Computed values

P-6m2 MoP(10-11) on Fm-3m HfO2(111) was studied in r2SCAN+rVV10, where its smallest cross-interface atomic separation equals 2.10 Å and its potential step due to the interface dipole equals 0.333 eV.